DFT results

scalar-relativistic ωB97M-V gives an isolated neutral H–Sn atom pair (lowest electronic state found, relative to the separated-atom limit) (remark: not checked against measurements) an interaction energy (0.05 Å apart) of 9350.0 eV, an interaction energy (0.07 Å apart) of 5837.4 eV, an interaction energy (0.1 Å apart) of 3391.3 eV, an interaction energy (0.125 Å apart) of 2343.5 eV, an interaction energy (0.15 Å apart) of 1706.7 eV and an interaction energy (0.2 Å apart) of 1014.9 eV.

scalar-relativistic PBE0 predicts that an isolated neutral Ti–Y atom pair (lowest electronic state found, relative to the separated-atom limit) (remark: not checked against measurements) has an interaction energy (0.25 Å apart) of 9039.5 eV, an interaction energy (0.3 Å apart) of 5969.2 eV, an interaction energy (0.35 Å apart) of 4102.1 eV, an interaction energy (0.4 Å apart) of 2816.4 eV, an interaction energy (0.45 Å apart) of 2004.6 eV and an interaction energy (0.5 Å apart) of 1475.8 eV.

scalar-relativistic MP2 gives an isolated neutral Li–Xe atom pair (lowest electronic state found, relative to the separated-atom limit) (remark: not checked against measurements) an interaction energy (0.125 Å apart) of 7447.1 eV, an interaction energy (0.15 Å apart) of 5451.1 eV, an interaction energy (0.2 Å apart) of 3237.2 eV, an interaction energy (0.25 Å apart) of 2056.2 eV, an interaction energy (0.3 Å apart) of 1366.7 eV and an interaction energy (0.35 Å apart) of 950.9 eV.

scalar-relativistic LDA predicts that an isolated neutral Se–Sb atom pair (lowest electronic state found, relative to the separated-atom limit) (remark: not checked against measurements) has an interaction energy (0.7 Å apart) of 847.8 eV, an interaction energy (0.8 Å apart) of 515.7 eV, an interaction energy (0.9 Å apart) of 314.4 eV, an interaction energy (1 Å apart) of 195.9 eV, an interaction energy (1.1 Å apart) of 125.3 eV and an interaction energy (1.2 Å apart) of 81.42 eV.

scalar-relativistic Hartree-Fock predicts that an isolated pair of neutral V and Fe atoms (lowest electronic state found, relative to the separate atoms) (remark: not checked against measurements) has an interaction energy (0.2 Å apart) of 11061.6 eV, an interaction energy (0.25 Å apart) of 6743.3 eV, an interaction energy (0.3 Å apart) of 4311.7 eV, an interaction energy (0.35 Å apart) of 2900.0 eV, an interaction energy (0.4 Å apart) of 2046.9 eV and an interaction energy (0.45 Å apart) of 1494.0 eV.

scalar-relativistic ωB97M-V predicts that an isolated pair of neutral Tc and Bi atoms (lowest electronic state found, relative to the separate atoms) (remark: not checked against measurements) has an interaction energy (0.4 Å apart) of 8057.1 eV, an interaction energy (0.45 Å apart) of 5634.1 eV, an interaction energy (0.5 Å apart) of 4057.1 eV, an interaction energy (0.6 Å apart) of 2259.0 eV, an interaction energy (0.7 Å apart) of 1313.7 eV and an interaction energy (0.8 Å apart) of 780.1 eV.

scalar-relativistic MP2 predicts that an isolated neutral Zr–Os atom pair (lowest electronic state found, relative to the separated-atom limit) (remark: not checked against measurements; less sure, as one determinant describes the pair poorly) has an interaction energy (0.8 Å apart) of 626.3 eV.

scalar-relativistic LDA predicts that an isolated neutral K–W atom pair (lowest electronic state found, relative to the separated-atom limit) (remark: not checked against measurements; lacks spin-orbit coupling, which matters here) has an interaction energy (2.8 Å apart) of -1.525 eV.